Simulation summary

Q: What does DFT (r2SCAN) give for the (10$\bar{1}$1) surface of PtGaO$_{2}$ (space group No. 166) (Pt termination above O)?
A: The work function is 5.65 eV.

Task: estimate the DFT (r2SCAN) result for the (001) surface of Mn$_{3}$Co$_{4}$Ga (space group No. 139) (2 Co termination above 2 Mn).
Answer: work function 4.20 eV

Task: estimate the DFT (r2SCAN) result for the (001) surface of YCoC (space group No. 131) (a half layer of Y termination above CoC).
Answer: work function 1.97 eV

Q: What does DFT (r2SCAN) give for the (103) surface of Ca$_{6}$MgAl (space group No. 139) (Ca termination above Ca, Ca and Al)?
A: The work function is 2.64 eV.

Task: estimate the DFT (r2SCAN) result for the (10$\bar{1}$0) surface of MoSn$_{2}$ (space group No. 180) (a half layer of Mo$_{2}$Sn$_{4}$ termination above Sn).
Answer: work function 4.32 eV

Task: estimate the DFT (r2SCAN) result for the (111) surface of ZrCu2Zn (space group Fm-3m) (ending in half a plane of Cu over Zr).
Answer: work function 3.70 eV

Q: What does DFT (r2SCAN) give for the (11-21) surface of LaPtSn (space group P-62m) (ending in 2 Pt over 2 La)?
A: The work function is 3.17 eV.

Q: What does DFT (r2SCAN) give for tetragonal CeRu2P2 (103) (space group I4/mmm) (Ru termination above P)?
A: The work function is 3.56 eV.

Task: estimate the DFT (r2SCAN) result for the (0001) surface of MnNb$_{3}$Se$_{6}$ (space group No. 182) (Mn termination above 3 Se).
Answer: work function 3.32 eV

Q: What does r2SCAN+rVV10 give for the (001) surface of La$_{4}$B$_{4}$Br$_{5}$ (space group No. 12) (a half layer of Br termination above Br and La)?
A: The work function is 3.65 eV.

Q: What does DFT (r2SCAN) give for the (111) surface of antiperovskite Sc$_{3}$InN (space group No. 221) (Sc$_{3}$In termination above N)?
A: The work function is 3.96 eV.

Q: What does DFT (r2SCAN) give for the (110) surface of W$_{5}$Ge$_{3}$ (space group No. 140) (W$_{2}$Ge termination above 2 W)?
A: The work function is 4.51 eV.

Task: estimate the DFT (r2SCAN) result for the (110) surface of ScNi$_{4}$Sn (space group No. 216) (a half layer of Ni termination above ScNi$_{2}$Sn).
Answer: work function 4.19 eV

Q: What does DFT (r2SCAN) give for the (10$\bar{1}$1) surface of ZrAuGa (space group No. 187) (a half layer of Au termination above Ga)?
A: The work function is 4.00 eV.

Q: What does DFT (r2SCAN) give for the (101) surface of Eu$_{2}$In (space group No. 62) (Eu termination above In and 2 Eu)?
A: The work function is 2.95 eV.

Task: estimate the DFT (r2SCAN) result for the (100) surface of LaCo$_{4}$B$_{4}$ (space group No. 86) (La termination above Co).
Answer: work function 2.08 eV